hexagonal ZrP (space group P6₃/mmc), r2SCAN structure by LAK + Boltzmann transport with a constant mean free path (remark: not checked against measurements) => three-axis-averaged transverse orbital Δρ/ρ(0) at Bℓ = 100 T nm (ℓ the mean free path) 3.7 %, three-axis-averaged transverse orbital Δρ/ρ(0) at Bℓ = 1000 T nm (ℓ the mean free path) 93 %, orbital contribution to the longitudinal magnetoresistance at Bλ = 100 T nm, averaged over x, y and z 2.0 %, orbital contribution to the longitudinal magnetoresistance at Bλ = 1000 T nm, averaged over x, y and z 32 %
Ti₂GaC MAX phase, r2SCAN structure by PBEsol + Boltzmann transport with a constant mean free path (remark: not checked against measurements) => three-axis-averaged transverse orbital Δρ/ρ(0) at Bℓ = 100 T nm (ℓ the mean free path) 1.8 %, three-axis-averaged transverse orbital Δρ/ρ(0) at Bℓ = 1000 T nm (ℓ the mean free path) 56 %, orbital contribution to the longitudinal magnetoresistance at Bλ = 100 T nm, averaged over x, y and z 0.47 %, orbital contribution to the longitudinal magnetoresistance at Bλ = 1000 T nm, averaged over x, y and z 8.2 %
Pt9Cu3B5 (space group P-62m), r2SCAN structure by r2SCAN + spin-orbit coupling + Boltzmann transport with a constant mean free path (remark: not checked against measurements) => three-axis-averaged transverse orbital Δρ/ρ(0) at Bℓ = 100 T nm (ℓ the mean free path) 1.7 %, three-axis-averaged transverse orbital Δρ/ρ(0) at Bℓ = 1000 T nm (ℓ the mean free path) 61 %, orbital contribution to the longitudinal magnetoresistance at Bλ = 100 T nm, averaged over x, y and z 0.68 %, orbital contribution to the longitudinal magnetoresistance at Bλ = 1000 T nm, averaged over x, y and z 23 %
Heusler YAu₂In (space group Fm3̄m), r2SCAN structure by r2SCAN + spin-orbit coupling + Boltzmann transport with a constant mean free path (remark: not checked against measurements) => three-axis-averaged transverse orbital Δρ/ρ(0) at Bℓ = 100 T nm (ℓ the mean free path) 1.1 %, three-axis-averaged transverse orbital Δρ/ρ(0) at Bℓ = 1000 T nm (ℓ the mean free path) 41 %, orbital contribution to the longitudinal magnetoresistance at Bλ = 100 T nm, averaged over x, y and z 0.67 %, orbital contribution to the longitudinal magnetoresistance at Bλ = 1000 T nm, averaged over x, y and z 19 %